Al(EtCp) adsorbed on Al/Ni-terminated NiAl(110) by rev-vdW-DF2 (remark: this method missed its lab check) -> adsorption energy E_ads (negative = bound) -2.55 eV, formation energy referenced to solid Al and gas-phase CH4 and H2 5.31 eV
pyridine adsorbed on amorphous Si3N4 with 4.3 NH2 and 4.3 NH per nm², coverage 0.86 × 10¹⁴ cm⁻², molecular state by r²SCAN+rVV10 (remark: one small patch, and a learned potential made the glass; the surface is metastable, as it has a lower form) -> surface deformation energy 0.48 eV, distortion energy of the adsorbate, E_dist,ads 0.02 eV, E_int between the deformed adsorbate and surface -1.23 eV, E_ads,nl (nonlocal dispersion part of the adsorption energy) -0.37 eV
H/Si(111), coverage 11.7 H nm⁻², adsorbed on the clean 2×2 adatom/rest-atom reconstruction, A = 1.53 nm² per surface cell by r²SCAN+rVV10 (remark: a rebuilt layer, which a real surface needn't reach; this method missed its lab check on level shifts) -> Ev of the slab relative to E_vac -4.92 eV, CBM of the slab vs. vacuum -3.63 eV
a-SiO2 slab with 4.1 surface OH per nm², reaction [C2H2N3]* + Ru(tmm)(CO)3 → [C2H2N3]Ru(tmm)(CO)2* + CO (Ru(tmm)(CO)3 = tricarbonyl(trimethylenemethane)ruthenium) at a full inhibitor layer of 1,2,4-triazole (bound by triazole + OH* → C2H2N3* + H2O; 3.4 per nm²), A = 1.45 nm², P = 10 Pa by transition-state theory on rev-vdW-DF2//r²SCAN+rVV10 (remark: not checked against measurements; an unconfirmed saddle; one patch of a glass that a learned potential made; the slab has a lower form; with estimated vibrations) -> log10 of the net turnover frequency in s⁻¹ at 150 °C, neglecting competing reactions -17.2, log10 of the net turnover frequency in s⁻¹ at 250 °C, neglecting competing reactions -14.3, log10 of the net turnover frequency in s⁻¹ at 350 °C, neglecting competing reactions -12.2
gas-phase dissociation SnMeBr2⁻ → SnBr2 + CH3⁻ by ωB97M-V//ωB97X-D3(BJ) (remark: not checked against measurements) -> dissociation energy at 0 K 4.16 eV
amorphous InGaZnO4, In atom (bonded to 6 O; 2.48 Å from the defect) at interstitial H (charge +1; as a hydroxyl; nearest metals Ga at 2.4 Å, In at 2.5 Å, In at 2.7 Å, In at 2.9 Å and In at 3.0 Å) by LAK on r²SCAN geometries (remark: such values missed their lab check, which had only other elements; a learned potential made the glass) -> indium-115 quadrupolar coupling C_Q 173 MHz
amorphous-phase In2O3, In atom (bonded to 7 O; 3.45 Å from the defect) at an O vacancy holding two H (charge +2; as one H on metal and a hydroxyl; the missing O was bonded to 4 In; nearest metals In at 2.1 Å, In at 2.5 Å, In at 2.8 Å, In at 2.9 Å and In at 3.5 Å) by DFT-r2SCAN (remark: such values missed their lab check, which had only other elements; a learned potential made the glass) -> indium-115 quadrupolar coupling C_Q 102 MHz, electric field gradient asymmetry parameter 0.71
gaseous RuCp(dmpd), name: (cyclopentadienyl)(2,4-dimethylpentadienyl)ruthenium by ωB97M-V//ωB97X-D3(BJ) (remark: the ion is at best metastable) -> Ru 4d character of the excess-electron orbital in the rearranged anion 50 %, C 2p character of the excess-electron orbital in the rearranged anion 38 %, Ru 5s character of the excess-electron orbital in the rearranged anion 6 %, RMS radius of the excess-electron orbital in the rearranged anion 2.0 Å